When Ni2Se3 [R-3, rhombohedral] (-0.5% biaxial strain in the (0001) plane) is calculated with DFT (PBEsol), the cell volume per atom is 16.5 Å3/atom.

When Mo3W3Si2 [R32] (+2% biaxial strain in the (0001) plane, other dimensions held) is calculated with vdW-DF3-opt2, the electronic DOS in a window of about ±0.2 eV centered on the Fermi energy is 0.488 states/eV per atom.

We ran RPA@r2SCAN on LiI [P6_3/mmc, hexagonal] (remark: doubtful: it includes the strain energy of another functional's geometry) and found that its heat of formation is -1.54 eV per atom. In the lab, LiI (NaCl type, Fm-3m) shows a formation enthalpy of -64.6 kcal/mol (298 K).

When BaNbB4 [P6/mmm] is calculated with DFT (PBEsol), the theoretical density is 6.525 g/cm3, the mean nearest-neighbor separation is 2.120 Å, the lattice parameter along the a axis is 3.125 Å, the cell length c is 8.230 Å and the average of the 12 shortest interatomic distances from the Ba site is 3.065 Å.

When Rb2LiCrH6 [P-3m1] is calculated with MS2, the heat of formation is -0.34 eV per atom.

We ran r2SCAN meta-GGA on Au3Ir4Fe2 [C2/m, monoclinic] and found that its calculated bandgap is 0.00 eV.

When Ni7Mo [P-6m2, hexagonal] (+1% biaxial strain in the (0001) plane, other dimensions held) is calculated with DFT-LDA, the calculated bandgap is 0.00 eV.

We ran PET-OMat-S (machine-learned potential) on BiLaS [P4/nmm, tetragonal] (-1.6% biaxial strain in the (001) plane) and found that its cell volume per atom is 27.4 Å3/atom.

We ran HSEsol on Ag4Au5Mn [P2/m] (remark: not the ground state) and found that its magnetic moment per atom is 0.46 Bohr magnetons per atom.

We ran PET-OMat-S (machine-learned potential) on VCuCd2 [P4/mmm] (on the lattice of VCuGa2) (remark: doubtful: a control may not isolate what it is meant to, or may not be quite as described) and found that its G_VRH is 78.65 GPa, its polycrystalline Young's modulus (Hill) is 216.4 GPa, its C11 is 365.7 GPa, its C12 is 242.2 GPa, its C13 is 269.6 GPa and its C33 is 314.7 GPa.

We ran DFT (PBEsol) on Ti2TaNbO8 [Pnc2] (at 12 GPa) and found that its electronic DOS in a window of about ±0.4 eV centered on the Fermi energy is 0.572 states/eV per atom, its near-E_F spin polarization is 22.38 % and its largest on-site spin moment is 0.323 μ_B.

When KCu4As3 [P4/mmm] is calculated with optPBE-vdW, the cell volume per atom is 19.6 Å3/atom.

We ran GW (G0W0@r2SCAN) on AuCl3 [P2_1/c, monoclinic] (+1.5% shear strain between [001] and [010]) and found that its calculated direct gap E_g,dir is 3.251 eV and its median optical transition energy E_med is 7.796 eV.

We ran BEEF-vdW on ordered Cs2.5K0.5As [P-6m2, hexagonal] and found that its electronic DOS in a window of about ±0.2 eV centered on the Fermi energy is 0.457 states/eV per atom.

When MnAl2Ge [Cmcm] (+3% biaxial strain in the (010) plane) is calculated with r2SCAN meta-GGA, the electronic DOS in a window of about ±0.2 eV centered on the Fermi energy is 0.432 states/eV per atom, the near-E_F spin polarization is -57.22 % and the largest on-site spin moment is 0.670 μ_B.

When NiRhVTa5 [P1, triclinic] is calculated with r2SCAN+rVV10, the electronic DOS in a window of about ±0.4 eV centered on the Fermi energy is 0.812 states/eV per atom.

When Mg2AsN3 [Cmc2_1, orthorhombic] is calculated with r2SCAN meta-GGA (remark: doubtful: two programs disagree under PBEsol), the heat of formation is -0.71 eV per atom.

When Zr4N3O [Cmmm, orthorhombic] is calculated with r2SCAN meta-GGA, the cell volume per atom is 12.1 Å3/atom.

When La4AsTe7 [P-4m2, tetragonal] is calculated with DFT-LDA, the electronic DOS in a window of about ±0.4 eV centered on the Fermi energy is 0.203 states/eV per atom.

We ran HSE06+D3(BJ) on CaSrAs4O8 [Cm, monoclinic] and found that its calculated bandgap is 4.76 eV.

When InTi3 [Cmcm, orthorhombic] is calculated with DFT-LDA (remark: doubtful: the average over energy may be far from the value at the Fermi level itself, and can even change the other way), the electronic DOS in a window of about ±0.2 eV centered on the Fermi energy is 1.001 states/eV per atom.

When Ga3AlNAs3 [R3m] is calculated with PET-MAD-S 1.6 (machine-learned potential), the heat of formation is -0.28 eV per atom.

When Ba3SrFe2O6 [C2] is calculated with r2SCAN meta-GGA, the largest on-site spin moment is 3.401 μ_B.

When C8H5ClN4 [P-1] (at 3 GPa) is calculated with rVV10, the electron band mass is 1.21 m_0.